{"formula": "Fr2TaCl6", "sg": "Fm-3m", "case": "S substituting for Cl, 1 in 24", "xc": "r2SCAN", "lattice constant a [Å]": 10.57, "mean distance from the doped site to its nearest neighbour [Å]": 2.207, "change in volume per atom [%]": 0.463}
{"formula": "FeRuCaP2", "sg": "No. 119", "case": "Se incorporated on the P sublattice, 1-in-10 replacement", "xc": "PBEsol", "density of states within about 0.4 eV of the Fermi level [states/eV per atom]": 0.440}
{"formula": "HfSrBaS4", "sg": "No. 11", "xc": "HSE06", "calculated band gap [eV]": 3.44}
{"formula": "Zn8Au3", "sg": "No. 12", "xc": "PET-OMat-S (machine-learned potential)", "volume [Å³ per atom]": 15.6}
{"formula": "B2TeSeS2", "sg": "No. 2", "xc": "HSE06+D3", "hole mass (harmonic mean over directions) [m_e]": 0.778}
{"formula": "SrLaRh2N2", "sg": "P-4m2", "case": "P substituting for N, 1 in 8", "xc": "HSE12s", "density of states within about 0.4 eV of the Fermi level [states/eV per atom]": 0.313}
{"formula": "V2Mo3Cr4", "sg": "P-3m1", "xc": "HSEsol", "density of states within about 0.2 eV of the Fermi level [states/eV per atom]": 0.388}
{"formula": "CdGe2O5", "sg": "No. 2", "case": "(100)-oriented surface, 9.7 Å thin film", "xc": "r2SCAN", "calculated smallest direct gap [eV]": 2.196}
{"formula": "Zn3MgSe3Te", "sg": "No. 156", "case": "(11-20)-oriented surface, 4.1 Å thin film", "xc": "HISS", "calculated smallest direct gap [eV]": 4.026}
{"formula": "Nb3TiC2N2", "sg": "No. 139", "case": "(100)-oriented surface, 8.8 Å thin film", "xc": "r2SCAN", "mean distance to the nearest neighbour [Å]": 2.101, "distance between the film's outermost nuclei [Å]": 6.921, "shortest distance between two atoms [Å]": 1.990}
{"formula": "Hf2Te3", "sg": "P21/m", "case": "(010) surface, 9.7 Å film", "xc": "PBEsol", "surface energy [J/m²]": 0.76}
{"formula": "In2AlSi3C3N3", "sg": "No. 157", "xc": "MACE-MPA-0+D3(BJ) (machine-learned potential)", "shear modulus (Hill average) [GPa]": 96.44, "Young's modulus (Hill average) [GPa]": 245.6, "highest zone-centre vibration of the computed cell [cm⁻¹]": 750.3, "energy of mixing from AlSiCN and InSiCN in the P3m1 structure [meV/atom]": -6.010, "Poisson's ratio (Hill average)": 0.273, "Vickers hardness (empirical estimate) [GPa]": 14.56}
{"formula": "Sn4AuNi2", "sg": "No. 166", "xc": "PBEsol", "volume [Å³ per atom]": 19.4}
{"formula": "La6CN2", "sg": "No. 2", "case": "(110)-oriented surface, 12.4 Å thin film", "xc": "r2SCAN", "remark": "doubtful: it includes the strain energy of another functional's geometry", "surface energy [J/m²]": 0.78}
{"formula": "BiAg5Pd6", "sg": "No. 65", "case": "(010)-oriented surface, 6.2 Å thin film", "xc": "r2SCAN", "surface energy [J/m²]": 1.29}
{"formula": "PtSn3S8", "sg": "No. 166", "case": "neutral S-on-Sn antisite, 24-atom simulation cell, with respect to the elemental phases", "xc": "GAM", "remark": "doubtful: it includes the strain energy of another functional's geometry", "formation energy [eV]": 3.52}
{"formula": "VRbN2", "sg": "No. 227", "case": "neutral N vacancy, 32-atom host supercell", "xc": "BEEF-vdW", "remark": "doubtful: the moment doesn't fit the electron count, so bands are partly filled on this k-mesh", "calculated widest gap near the Fermi level [eV]": 0.541, "calculated gap between filled and empty levels [eV]": 0.000}
{"formula": "Sn2Pd4ScMg", "sg": "No. 166", "xc": "PBEsol", "remark": "without LO-TO splitting", "highest zone-center phonon [cm⁻¹]": 242}
{"formula": "VWNb2S8", "sg": "No. 25", "case": "neutral S vacancy (site 1 of 4), 24-atom host supercell", "xc": "LDA", "density of states within about 0.4 eV of the Fermi level [states/eV per atom]": 0.565}
{"formula": "ZnCuPt2", "sg": "No. 139", "case": "(100)-oriented surface, 5.9 Å thin film", "xc": "r2SCAN", "surface energy [J/m²]": 1.91}
{"formula": "V4MnAl", "sg": "P4/mmm", "xc": "HSE06", "calculated band gap [eV]": 0.00}
{"formula": "Al2CoRh", "sg": "No. 225", "case": "(110)-oriented surface, 16.4 Å thin film", "xc": "MS-B86bl", "remark": "doubtful: it includes the strain energy of another functional's geometry", "surface energy [J/m²]": 2.15}
{"formula": "Ca2RuH6", "sg": "Fm-3m", "case": "(111) surface, 4.1 Å film", "xc": "r2SCAN", "ionization energy [eV]": 3.90}
{"formula": "In4Sb3Se", "sg": "I-42m", "case": "neutral In-on-Se antisite, 32-atom cell", "xc": "PBEsol", "density of states within about 0.4 eV of the Fermi level [states/eV per atom]": 0.187}